Calculated properties

DFT (PBE) gives orthorhombic PbZrO₃ (lead zirconium oxide) (Amm2, no. 38) (-3% (100) biaxial strain) a calculated smallest direct gap of 2.593 eV.